cubic Y2O3, substitutional F impurity at the O site (FO), total magnetic moment 1 μB for q = 0 and 0 μB for q = -1, metastable configuration at q = 0
functional: HISS + one-dimensional multiphonon theory with HSE06 coupling
remark: it has rearranged away from the named sites; such values missed their lab check badly, and real capture can be far faster
direct multiphonon capture cross-section at 300 K (electron capture at charge 0): 5.6e-14 cm²

α-quartz SiO2 (P3_221), substitutional Al impurity at the Si site adjacent to a substitutional C impurity at the Si site (AlSi–CSi), ground-state structure at each charge state q
functional: r2SCAN
remark: not checked against measurements
relaxation volume (charge +1, Fermi level at the valence band top): 0.2 Å³
relaxation volume (charge +1, Fermi level at the conduction band bottom): 15.1 Å³